formula  symmetry  system  theory  remark  result  measured
trigonal Pd2AgSn2  P3m1  neutral Sn-on-Pd antisite (next to 3 Ag, 3 Pd and 5 Sn), vs. pure elements, 30 atoms/cell  PBEsol  -  formation energy 2.4 eV  -
trigonal LiAuSn2(10-10) surface  P-3m1  film 7.5 angstroms in thickness  PBEsol  -  density of states within about 0.2 eV of the Fermi level 0.358 states/eV per atom  -
In3Al2GaAs3Sb3  Cm  -  r²SCAN  -  formation energy -0.3 eV per atom  -
monoclinic Hf2TiVO8  Pm  -  PBE  -  largest spin moment on one atom 1.051 μB  -
triclinic Sn2GeSSe5  P1  neutral interstitial Cu atom, vs. pure elements, 36 atoms/cell  PBE+D3(BJ)  -  formation energy -0.1 eV  -
hexagonal ordered Hf0.5Ti0.5N(11-20) surface  P-6m2  film 6.1 angstroms in thickness  PBEsol  -  surface energy 2.9 J/m²  -
demicheleite-(Cl) (bismuth sulfide chloride)  -  substitutional Sb impurity at the S site, sublattice concentration 1/8  PBE+D3(BJ)  -  lattice constant a 7.826 Å; lattice constant b 4.018 Å; lattice constant c 9.951 Å; mean distance from the doped site to its 3 nearest neighbours 2.998 Å; change in volume per atom 3.090 %  -
aluminate sodalite Ca4Al6O12S  -  neutral Al vacancy, vs. pure elements, 46 atoms/cell  PBE  -  formation energy 12.6 eV  -
wurtzite indium(III) phosphide(10-10) surface  P63mc  film 14.4 angstroms in thickness  PBEsol  -  surface energy 0.6 J/m²  InP (F-43m): surface energy 0.86 J/m² ((110) face, fracture surface energy)
rhombohedral ordered WSe1.75S0.25  R3m  2D sheet, 2L  r2SCAN+D3(BJ)  doubtful  electron affinity 3.6 eV  -
orthorhombic ordered Sn0.5Ge0.5S  Pmc21  2D sheet, 4L  LDA  doubtful  ionization energy 3.9 eV  -
monoclinic In4AlGaAs6(010) surface  Cm  film 18.9 angstroms in thickness  PBE+D3(BJ)  doubtful: it includes the strain energy of another functional's geometry  surface energy 0.7 J/m²  -